Calculated properties

At the r2SCAN level, Cs₂CaCu₃F₁₂ (R3̄m, no. 166) shows a main component Vzz of the EFG tensor at Cs of -1.40 ×10²¹ V/m², a quadrupole asymmetry parameter for cesium of 0.39, a magnitude of the Cs quadrupole coupling constant of 0.116 MHz, a highest NQR transition frequency for Cs of 0.024 MHz, a main component Vzz of the EFG tensor at Ca of 2.41 ×10²¹ V/m² and a quadrupole asymmetry parameter for calcium of 0.02.

At the r2SCAN level, LiAgZrSe3 (P21/m) shows a nearest-neighbour Ag–Se distance of 2.54 Å, a nearest-neighbour Zr–Se distance of 2.64 Å and a nearest-neighbour Li–Se distance of 2.71 Å.

At the r2SCAN level, Tl₂UZrO₆ (Fm3̄m, no. 225) shows an electron band mass of 11.00 m₀.

According to r²SCAN+rVV10, RbAgZrSeS₂ (P2₁/m, no. 11) has an electron DOS effective mass of 1.2 m₀, a conduction-band effective DOS at room temperature of 3.4e+19 cm^-3, an energy offset of the second conduction band from the first of 0.18 eV, an effective mass (holes) of 0.77 m₀, a valence-band density-of-states effective mass of 1.4 m₀ and a NV (300 K) of 4.2e+19 cm^-3.

According to r2SCAN, ZrRhIn (P-62m) has an average atomic basin volume of zirconium from Bader analysis of 14.7 Å³, an average atomic basin volume of rhodium from Bader analysis of 22.2 Å³ and an average atomic basin volume of indium from Bader analysis of 19.5 Å³.

At the r2SCAN level, Ag₃RuBr₂F₆ (C2/m, no. 12) shows a mean atomic spin moment of ruthenium including its induced spin density of 3 μ_B.

According to r²SCAN+U, MgNiW₂O₈ (P1, no. 1) has a bulk-to-shear modulus ratio of 1.96, a longitudinal wave velocity of 5.53 km/s, a S-wave velocity VS of 3.05 km/s, an average sound speed v_avg of 3.40 km/s, a TD of 451 K and an amorphous limit of the lattice thermal conductivity of 1.3 W/m-K.

According to r2SCAN, SrZn₂Ga₂ (I4/mmm, no. 139) has a reflectance dip wavelength of 420 nm and a reflectance at the dip of 49 %.

According to r2SCAN, Sr2PtZn2 (C2/m) has a Drude plasma frequency of 3.31 eV, a r.m.s. Fermi speed of 4.28 ×10⁵ m/s, an interconnect figure of merit ρλ of 21.2 ×10⁻¹⁶ Ω m², a lowest free-carrier plasma energy of 2.78 eV, a largest intraband plasma frequency of 3.78 eV and a ρλ product along the best axis of 16.9 ×10⁻¹⁶ Ω m².

At the r²SCAN+rVV10 level, Ga₂Te₃ (Cm, no. 8) shows a mean net atomic charge of Ga from Bader analysis of 0.64 e and a mean net atomic charge of Te from Bader analysis of -0.43 e.

According to r²SCAN+U, FeOF (Pnma, no. 62) has a b-axis hole effective mass of 1.4 m₀ and a hole effective mass along the a axis of 10 m₀.

At the r²SCAN+U level, Rb₃Pb₂CoF₉ (P3̄m1, no. 164) shows a conduction-band effective mass parallel to the ab plane of 17 m₀ and an electron effective mass along [001] of 14 m₀.

According to r²SCAN+rVV10 shifted to the HSE06 gap, Rb₂AgLuCl₆ (Fm3̄m, no. 225) has an absorption threshold for vertical transitions at α = 10 μm⁻¹ of 5.96 eV, a direct contribution to the absorption coefficient at 589 nm of 0.00 per μm and an ideal solar cell efficiency η (thickness L = 0.5 μm, direct absorption) of 0.0 %.

At the r2SCAN level, Hf₃Cu₄Ga₂ (P6̄2m, no. 189) shows a nearest-neighbour spacing d(Cu–Cu) of 2.48 Å, a nearest-neighbour Cu–Ga distance of 2.50 Å and a nearest-neighbour Hf–Cu distance of 2.60 Å.

According to r²SCAN+rVV10 shifted to the HSE06 gap, C₁₄H₁₃N₅O₂S (P1̄, no. 2) has a static refractive index n(0) of 1.91, an optical permittivity ε_opt of 3.63, a refractive index at 589 nm of 2.08, a long-wavelength refractive-index anisotropy of 0.545, a double refraction for 589 nm light of 0.768 and an absorption threshold for vertical transitions at α = 1 μm⁻¹ of 2.31 eV.

According to r2SCAN, orthorhombic Ag2SO4 (Fddd) has a number of 4d electrons per silver atom in filled states of 9.9, a silver 4d band centre (filled states only, valence band top at zero) of -1.75 eV, a number of 3p electrons per sulfur atom in filled states of 1.2, a sulfur 3p band centre (filled states only, valence band top at zero) of -7.50 eV, a number of 2p electrons per oxygen atom in filled states of 4.9 and an oxygen 2p band centre (filled states only, valence band top at zero) of -4.38 eV.

According to r2SCAN, ordered BaIn₀.₅Ga₃.₅ (P4̄m2, no. 115) has a number of 5p electrons per barium atom in filled states of 5.9, a barycentre of the filled part of the Ba 5p band referenced to the Fermi energy of -13.80 eV, a number of 5s electrons per indium atom in filled states of 1.1, a barycentre of the filled part of the In 5s band referenced to the Fermi energy of -5.78 eV, a number of 5p electrons per indium atom in filled states of 2.1 and a barycentre of the filled part of the In 5p band referenced to the Fermi energy of -3.55 eV.

According to r2SCAN, Mg₆ZnIn₂ (P4₂/mnm, no. 136) has a small-sphere absorption in water over the 400–700 nm range of 5.7 μm²/μm³ and a small-sphere absorption in water over the 700–1350 nm range of 1.6 μm²/μm³.

At the r2SCAN level, VMoPt₄ (P4/mmm, no. 123) shows a g(EF) of 0.63 per eV per atom.

According to r2SCAN, YRuGa₃ (Pm3̄m, no. 221) has a small-sphere absorption in water over the 400–700 nm range of 13 μm²/μm³ and a small-sphere absorption in water over the 700–1350 nm range of 4.6 μm²/μm³.

According to r2SCAN, La₂Rh₃SnGe₄ (P4̄m2, no. 115) has a main component Vzz of the EFG tensor at La of 4.37 ×10²¹ V/m², a quadrupole asymmetry parameter for lanthanum of 0.75, a magnitude of the La quadrupole coupling constant of 21.7 MHz, a highest NQR transition frequency for La of 4.38 MHz, a main component Vzz of the EFG tensor at Sn of -11.0 ×10²¹ V/m² and a quadrupole asymmetry parameter for tin of 0.00.

According to r2SCAN, Mg₃ZrAg₄ (P4/mmm, no. 123) has a spectral width of the hyperbolic regime of 0.00 eV and an average imaginary part of the interband relative permittivity (800–2500 nm) of 32.

According to r2SCAN, La₂SiO₄Se (Pbcm, no. 57) has a 44 component of the elastic stiffness tensor in Voigt notation of 50.0 GPa, a 55 component of the elastic stiffness tensor in Voigt notation of 43.1 GPa and a 66 component of the elastic stiffness tensor in Voigt notation of 42.4 GPa.

At the r2SCAN level, Ti₂AuN MAX phase shows a real permittivity ε′ at 633 nm of 1.8 and an imaginary part of the dielectric function at 633 nm of 17.

At the r2SCAN level, BaLa₂TiN₄ (Cmcm, no. 63) shows a main component Vzz of the EFG tensor at Ba of 9.68 ×10²¹ V/m², a quadrupole asymmetry parameter for barium of 0.65, a magnitude of the Ba quadrupole coupling constant of 55.2 MHz, a highest NQR transition frequency for Ba of 29.5 MHz, a main component Vzz of the EFG tensor at La of 0.89 ×10²¹ V/m² and a quadrupole asymmetry parameter for lanthanum of 0.85.

At the r2SCAN level, Y₄HfAs₅ (I4/m, no. 87) shows a ρ × λ (worst axis) of 33.0 ×10⁻¹⁶ Ω m².

At the r²SCAN+rVV10 level, Rb2EuI4 (Pbam) shows an E_hull of 7 meV/atom, an atomisation energy per atom of 3.19 eV/atom, a crystal density of 4.24 g/cc and a SOC-corrected formation energy of -1.764 eV/atom.

According to r2SCAN, Cu8In3Sn (R3m) has a L* of 88, a CIE a* of -1, a CIE b* of 0.00 and a chroma C* of 1.

According to r2SCAN, Hf2ZrCo2Si3 (Cmcm) has a magnetic moment of 0.18 Bohr magnetons per atom.

At the r2SCAN level, Cs2PtF6 (P-3m1) shows a heat of formation of -2.40 eV/atom.

According to r2SCAN, Ag₃TiF₉ (Cc, no. 9) has an electron band mass of 7.40 m₀.

At the r2SCAN level, Mg₂Pd₃P (R3̄m, no. 166) shows a Drude plasma frequency of 5.10 eV, a r.m.s. Fermi speed of 5.63 ×10⁵ m/s, an interconnect figure of merit ρλ of 11.7 ×10⁻¹⁶ Ω m², a lowest free-carrier plasma energy of 4.44 eV, a largest intraband plasma frequency of 6.21 eV and a ρλ product along the best axis of 8.77 ×10⁻¹⁶ Ω m².